Q: What does r²SCAN give for an O atom (bonded to 1 In, 1 Ga and 2 Zn; 3.25 Å from the defect) at interstitial H (charge -1; as H on metal; nearest metals In at 1.9 Å, In at 1.9 Å, Zn at 2.9 Å, Ga at 3.1 Å and Zn at 3.7 Å) in a-InGaZnO<sub>4</sub> obtained at a quenching rate of 270 K ps⁻¹ (remark: not checked against measurements; a learned potential made the glass; usually not the lowest form at this charge; without the cell's charged background, about 0.2 eV higher per unit of positive charge; with the core hole its sign may differ)?
A: The initial-state O 1s binding-energy shift (relative to its element's mean in the defect-free film) is 0.11 eV and the initial-state O 1s binding-energy shift (relative to the same atom without the defect) is 0.20 eV.